Simulation summary

| compound | symmetry | system | functional | electron effective mass [m0] |
|---|---|---|---|---|
| Cs2CuBrCl6 | I4/mmm | +4.5% shear strain between [001] and [100] | GGA-PBEsol | 0.25 |